Calculated properties

Calculations on a surface Ta atom (bonded to 5 N, and to C of the adsorbate; 2.6 Å below the adsorbate-free surface's top heavy atom) beside reacted CF2 (split into C (on N and Ta) and 2 × F (on Ta)) on distorted form of the adsorbate-free c-TaN(100) surface (surface concentration Γ = 0.65 nm⁻²) with RPBE ΔSCF on r2SCAN+rVV10 geometries (remark: its lab check passed, but had no case like this; the thin slab distorts; the surface is metastable, as it has a lower form; the slab is probably too thin, so it may be 0.4 eV off; other products may be lower) yield a core-level Ta 4f7/2 binding-energy shift (relative to the substrate's own line) of -0.62 eV.
With r2SCAN+rVV10, we obtain for a single Au adatom on Rh(111) under 3% of biaxial compression (remark: not checked against measurements; the slab's magnetism may be an artefact) a hopping diffusion barrier in the easiest direction of 0.118 eV.
Calculations on one triplet O2 molecule in Ga₂O₃ with an amorphous structure (at one cell's bottleneck, in a ring of 5 Ga and 5 O atoms, centred 1.66 Å from the nearest atom of the undisturbed glass, closest contact O to Ga 2.28 Å) with PBE0-D3(BJ) on r2SCAN+rVV10 geometries (remark: not checked against measurements; a learned potential made the glass; bonds of the glass change; the search can miss sites where the gas takes an electron or reacts; a lower path may be missing) yield a barrier to permeation (highest point of the easiest path through the glass, relative to the free gas) of 3.30 eV and a barrier to diffusion (highest point of the easiest path through the glass, relative to the lowest site) of 2.40 eV.
With r2SCAN+rVV10, we obtain for an individual Pt adatom on Ag(111) at +1.5% (tensile) in-plane biaxial strain a distance to the nearest Ag atom (at the easiest hop's saddle) of 2.57 Å, a height above the clean surface's outermost atom (at the easiest hop's saddle) of 1.85 Å, a Bader charge (at the easiest hop's saddle) of -0.45 e and a magnitude of its Hirshfeld spin moment (at the easiest hop's saddle) of 0.00 μB.
With DD-RSH-CAM, we obtain for substitutional Bi on the Se site (Bi_Se) in cubic S₃SeZn₄ [P-43m, cubic] (ordered phase of the alloy) (remark: this method missed its lab check on levels) a zero phonon line (hole capture at charge -1) of 1.94 eV, a relaxation energy (hole capture at charge -1) of 0.48 eV, a mean phonon energy (hole capture at charge -1) of 29 meV, a lower bound on the Huang Rhys factor (hole capture at charge -1) of 16.6, a classical barrier to nonradiative capture (hole capture at charge -1) of 1.13 eV and an emission peak if radiative (hole capture at charge -1) of 1.47 eV.
Calculations on substitutional Zr on the Sc site neighboring substitutional Zr on the Sc site (Zr_Sc–Zr_Sc) in cubic O₃Sc₂ (most stable geometry for each charge state) with r2SCAN (remark: one charge would lose its carrier to a band; not checked against measurements) yield a transition level above valence band (0/-1) of 4.62 eV, a pressure coefficient of the transition level's height above the valence band (0/-1) of 15 meV/GPa and a pressure coefficient of the transition level's depth below the conduction band (0/-1) of -7 meV/GPa.
Calculations on a random distribution of W on the Zr sublattice of cubic NZr [Fm-3m, cubic] (2.9 defects per 100 lattice sites, i.e. 6% of the Zr sublattice) with PBEsol yield a density of states at the Fermi level of 0.32 states/(eV atom).
With r2SCAN+rVV10//rev-vdW-DF2, we obtain for MoCl₄ on CO-precovered Mo(321) (7.2 CO/nm²) (supercell area of 1.11 nm²) (remark: the same calculation in rev-vdW-DF2 missed its lab check on clean surfaces; the layer rearranges into a higher form than its reference, and a lower one may exist; an adsorbed state may be short-lived; it may split as it lands) a change in adsorption energy from the clean surface (positive if weaker) of 2.41 eV.
With LAK on r2SCAN geometries, we obtain for a Zn atom (bonded to 4 O; 3.65 Å from the defect) at an O vacancy (charge +2; the missing O was bonded to 1 In, 1 Ga and 2 Zn; nearest metals Zn at 2.2 Å, Ga at 2.3 Å, Zn at 2.4 Å, In at 2.6 Å and Zn at 3.4 Å) in amorphous In-Ga-Zn-O (In:Ga:Zn = 2:1:3) (remark: such values missed their lab check; a learned potential made the glass) a quadrupole coupling C_Q of ⁶⁷Zn of 35.6 MHz.
With r2SCAN on HSE06 geometries, we obtain for Si on Hf's site next to a vacancy of O in HfZrO4 [Pc] (polar orthorhombic phase, Hf and Zr in alternate (001) planes, charge -1, spin 1/2, on the O site with 2 Hf and 1 Zr at a mean 2.11 Å, about C1 symmetry, nucleus: Si with 2 O at 1.72 to 1.73 Å, part of the defect and with the most spin) a net spin on the atom (in its Voronoi cell) of 0.465 electrons.
With optB88-vdW//rev-vdW-DF2, we obtain for the reaction CoCp2* → Co(cyclo[CCHCHCHCH])(Cp)* + H* on Co/Si-terminated CoSi(100) precovered with 1.9 (Cp) per nm² (supercell area of 1.56 nm²) (remark: the same calculation in rev-vdW-DF2 missed its lab check on clean surfaces' barriers; any barrier to entering the layer is left out) an energy of the transition state relative to the gas-phase reactant of -1.22 eV.
With rev-vdW-DF2, we obtain for the reaction H2* + Cl* → HCl* + H* on Si-terminated MnP-type RhSi(011) (axes b < a < c) precovered with 8.8 Cl per nm² (1.58 nm² cell) a H-H distance in the transition state (breaking bond) of 1.03 Å, a H-Cl distance in the transition state (forming bond) of 1.67 Å, a magnitude of the transition state's imaginary frequency (rigid slab) of 853 cm-1, a net Bader charge on the adsorbate in the transition state of -0.24 e and a zero-point correction to the forward barrier of -0.11 eV.
Calculations on an In atom (with a share of the trapped electrons; neighbours O at 2.14, 2.19, 2.22 and 2.32 Å; nearest metal In at 2.96 Å; 2.68 Å from the defect) at interstitial H (charge -1; as a hydroxyl; nearest metals Ga at 2.4 Å, In at 2.6 Å, In at 2.7 Å, In at 2.8 Å and In at 2.9 Å) in amorphous In-Ga-O with In:Ga = 3:1 with LAK ΔSCF on r2SCAN geometries (remark: not checked against measurements; a learned potential made the glass; metals trap two of the electrons, and in HSE06 such forms are almost never as stable as charge +1; includes a lasting rearrangement of the glass; without the cell's charged background, about 0.2 eV higher per unit of positive charge) yield a core-level In 3d binding-energy shift (relative to its element's mean in the defect-free film) of -0.28 eV.
Calculations on the second intermediate in the aqueous cleavage of the Si-N bond of Si(OH)2F-NHSiH3 (a cluster model of silicon nitride) by HO2⁻ (keeping its O-O bond) (3 further explicit waters, etchant at 1 mol/L, associative path; at this point: adduct) with ωB97M-V/SMD//B3LYP-D4 yield a Si-N Wiberg bond order (bond to the leaving group) of 0.44, an intrinsic atomic orbital charge on the central Si of 1.88 e and an intrinsic atomic orbital charge on the leaving N of -0.98 e.
Calculations on the first intermediate in the aqueous cleavage of the Zr-O bond of Zr(OH)3-OZr(OH)3 (a cluster model of ZrO2) by oxalic acid (3 further explicit waters, etchant at 1 mol/L, a path on which the metal first binds the new group; at this point: with the bond whole and a new group other than water on the metal) with B3LYP-D4/C-PCM yield a Zr-O distance (bond to the leaving group) of 2.138 Å.
Calculations on an In atom (bonded to 6 O at 2.09 to 2.28 Å) in amorphous In-Ga-O with In:Ga = 1:1 (no defects, quench #5) with r2SCAN (remark: such values missed their lab check, which had only other elements; a learned potential made the glass) yield a quadrupole coupling C_Q of ¹¹⁵In of -121 MHz and a field-gradient asymmetry η of 0.61.
Calculations on substitutional Ag on the Mg site (Ag_Mg) in MgO (charge +1, spin 1, about Oh symmetry, nucleus: Mg with 6 O at 2.08 to 2.13 Å, 3.01 Å from the atom with the most spin, mean of 12 alike) with PBEsol on HSE06 geometries (remark: the sign means little, as η is near 1) yield a quadrupole coupling eQVzz/h of ²⁵Mg of -1.30 MHz.
Calculations on the reaction WH2Cp2(g) + 13 O2(g) → W(s) + 10 CO2(g) + 6 H2O(g) with CCSD(T) with measured sublimation enthalpies yield a reaction enthalpy at 298 K of -58.36 eV.
With LAK on r2SCAN geometries, we obtain for an O atom (bonded to 1 In, 1 Ga and 1 Zn; 3.81 Å from the defect) at an O vacancy with one H 2.7 Å away (charge -1; as H on metal; the missing O was bonded to 1 In and 3 Zn; the metals nearest to the vacant site are In at 1.4 Å, Zn at 2.2 Å, Zn at 2.4 Å, Zn at 3.0 Å and In at 3.2 Å) in amorphous InGaZnO4 (remark: such values missed their lab check; a learned potential made the glass; metals trap two of the electrons, and in HSE06 such forms are almost never as stable as charge +1; includes a lasting rearrangement of the glass; the sign means little, as η is near 1) a quadrupole coupling C_Q of ¹⁷O of -3.87 MHz.
With r2SCAN, we obtain for CdTe (F-43m) with Cu on 3.12% of the Cd sites (4.5×10²⁰ cm⁻³) (periodic array of neutral dopants, at the undoped r2SCAN+rVV10 lattice, no spin-orbit coupling) (remark: not checked against measurements) a Fermi level below the valence band edge of 0.099 eV and a Fermi level below the conduction band edge of 1.208 eV.
Calculations on the gas-phase dissociative ionization e⁻ + Pd(OH)(hfac) → Pd(hfac) + OH⁺ + 2 e⁻ (hfac: hexafluoroacetylacetonato) with r2SCAN-D4//ωB97X-D3(BJ) (remark: not checked against measurements) yield a thermochemical threshold energy at 0 K of 15.58 eV.
Calculations on the gas-phase ion-pair formation e⁻ + PdCpH → PdH⁺ + Cp⁻ + e⁻ with r2SCAN-D4//ωB97X-D3(BJ) (remark: not checked against measurements) yield a thermochemical threshold energy at 0 K of 9.28 eV.
Calculations on the Ta interstitial (Taᵢ) in cubic NiSi₂ [Fm-3m, cubic] with r2SCAN yield a Bader charge of Ta of 0.81 e, a magnetic moment of Ta of 0 μB, a relaxation volume of 18.1 Å³, a shortest Ta-Si distance of 2.50 Å and a shortest Ta-Ni distance of 2.80 Å.
Calculations on the aqueous-phase reaction of HF, aided by H₃O⁺, with the silicon nitride model compound Si(NHSiH₃)₂(NH₂)-NH₂ to break the Si–N bond (microsolvated with 3 more H2O, 1 mol/L etchant, pre-formed etchant complex, another alternative beyond the first, associative) with ωB97M-V/C-PCM//B3LYP-D4 (remark: this method missed its lab check; rough, as a constrained structure stands in for a saddle; ωB97M-V's Si-N barriers are far below those from measured etch rates) yield a Gibbs energy barrier at 25 °C (largest rise from the reactants or any minimum reached first) of 27.5 kJ/mol.